DFT results

Calculations on ordered HfGa1.5Al0.5 (space group Cmmm) with DFT (r2SCAN) yield a modulus of rigidity (G) of 72 GPa and a Young's modulus of elasticity of 179 GPa.
Calculations on LiBa3Ir2O9 (space group P6_3/mmc) with DFT (r2SCAN) yield a modulus of rigidity (G) of 40 GPa and a Young's modulus of elasticity of 104 GPa.
With r²SCAN+rVV10, we obtain for KZr2Te6 (space group Immm) a modulus of rigidity (G) of 21 GPa and a Young's modulus of elasticity of 54 GPa.
With r²SCAN+U, we obtain for Na3Cu2FeO6 (space group C2/m) a modulus of rigidity (G) of 80 GPa and a Young's modulus of elasticity of 197 GPa.
With r²SCAN+rVV10, we obtain for BaS2 (space group C2/c) a modulus of rigidity (G) of 14 GPa and a Young's modulus of elasticity of 38 GPa.
With r²SCAN+U, we obtain for BiNiVO5 (space group P-1) a modulus of rigidity (G) of 39 GPa and a Young's modulus of elasticity of 98 GPa.
Calculations on AgSb2 (space group C2/c) with DFT (r2SCAN) yield a modulus of rigidity (G) of 18 GPa and a Young's modulus of elasticity of 47 GPa.
Calculations on AgCd2InSe4 (space group I-42m) with r²SCAN+rVV10 yield a modulus of rigidity (G) of 13 GPa and a Young's modulus of elasticity of 37 GPa.
With DFT (r2SCAN), we obtain for Cd2Ge2As3P (space group C2) a modulus of rigidity (G) of 33 GPa and a Young's modulus of elasticity of 84 GPa.
Calculations on Ca2HgZnSe4 (space group I-42m) with DFT (r2SCAN) yield a modulus of rigidity (G) of 7 GPa and a Young's modulus of elasticity of 19 GPa.
With r²SCAN+rVV10, we obtain for LuCoIn4Sn (space group P4/mmm) a modulus of rigidity (G) of 30 GPa and a Young's modulus of elasticity of 78 GPa.
With DFT (r2SCAN), we obtain for Ca3LaPd4 (space group Amm2) a modulus of rigidity (G) of 23 GPa and a Young's modulus of elasticity of 62 GPa.
Calculations on Sc3Co7B2 (space group P6_3/mmc) with DFT (r2SCAN) yield a modulus of rigidity (G) of 42 GPa and a Young's modulus of elasticity of 115 GPa.
With DFT (r2SCAN), we obtain for MoCrC (space group P2_1/c) (non-spin-polarized) a modulus of rigidity (G) of 140 GPa and a Young's modulus of elasticity of 363 GPa.
Calculations on La2Ag5Al5 (space group Pmmm) with DFT-PBEsol yield a modulus of rigidity (G) of 52 GPa and a Young's modulus of elasticity of 132 GPa.
Calculations on Sc4Se3S2 (space group C2/m) with DFT (r2SCAN) yield a modulus of rigidity (G) of 45 GPa and a Young's modulus of elasticity of 110 GPa.